Calculated properties

SCAN predicts that the (100) surface of AlB2PAs2 [Imm2] (3.5 Å film) (remark: doubtful: it includes the strain energy of another functional's geometry) has a surface energy per unit area of 0.85 J m⁻². optB88-vdW predicts that the (010) surface of Sc2Pt4AlGe [Amm2] (3.5 Å film) (remark: doubtful) has a DOS within ~0.2 eV of E_F of 0.496 states/eV per atom. WC gives Ni substituting for Al in delafossite AgAlO2 [R-3m] (1 in 7) a total magnetization of the cell of 1 Bohr magnetons and a maximum local spin moment of 0.775 Bohr magnetons. r2SCAN+rVV10 predicts that a (100)-oriented surface of tetragonal CoAu₂Zn₅ [I4/mmm, No. 139] (5.9 Å film) has an electron work function of 4.65 eV. PBEsol gives a (11-20)-oriented surface of rhombohedral PbSnTe₂ [R-3m, No. 166] (9.0 Å film) a surface energy per unit area of 0.32 J m⁻². LDA predicts that a (001) surface slab of Fe₅Ni₆Ge (about 10 Å thick (on the ordered crystal's own axes)) has a DOS within ~0.2 eV of E_F of 0.932 states/eV per atom, a DOS spin polarization near E_F of -51.72 % and a maximum local spin moment of 2.914 Bohr magnetons. WC predicts that LaTi2Ga4 [I4/mmm] has a DOS within ~0.2 eV of E_F of 0.887 states/eV per atom. LDA gives rock-salt InP [Fm-3m] a DOS within ~0.4 eV of E_F of 0.532 states/eV per atom. HSE03 gives Sc8C3N [R-3m] a DOS within ~0.4 eV of E_F of 0.401 states/eV per atom. MACE-MPA-0+D3(BJ) (machine-learned potential) predicts that monoclinic In₂AlGaO₆ [Cm, No. 8] has a shear modulus (VRH average) of 43.40 GPa, a polycrystalline Young's modulus (Hill) of 109.4 GPa, an ω_max(Γ) of the simulation cell of 762.4 cm-1 and a ν_H of 0.261. PBEsol predicts that a neutral gallium-on-cobalt antisite defect in orthorhombic AgCo₂GaF₈ [Cmmm, No. 65] (24-atom cell) (remark: not the ground state) has a calculated energy of the lowest unoccupied state relative to the highest occupied state of 0.000 eV. PBEsol gives a (010) surface slab of Mg₂Zn₃Al₂ (about 10 Å thick (on the ordered crystal's own axes)) a unit cell dimension a of 6.310 angstrom, a length of lattice vector b of 9.149 angstrom, an average nearest-neighbor distance of 2.752 angstrom and a separation of the outermost nuclei along the surface normal of 8.719 angstrom. LDA gives tetragonal TiFe₂In [P4/mmm, No. 123] a DOS within ~0.2 eV of E_F of 1.137 states/eV per atom, a mean magnitude of the group velocity on the Fermi surface of 1.717 10⁵ m/s, a DOS spin polarization near E_F of -59.47 % and a maximum local spin moment of 0.407 Bohr magnetons. PBEsol gives a (10-11)-oriented surface of rhombohedral Ti₃In₂ [R-3m, No. 166] (7.8 Å film) an average nearest-neighbor distance of 2.798 angstrom, a distance between the top and bottom atomic planes of the slab of 6.870 angstrom and a min. internuclear distance of 2.767 angstrom. r2SCAN+SOC gives orthorhombic TiRhSi [Pnma, No. 62] a cell volume per atom of 14.3 Å³/atom. mBEEF gives a (110)-oriented surface of cubic VW₃ [Fm-3m, No. 225] (8.8 Å film) a calculated E_g of 0.00 eV.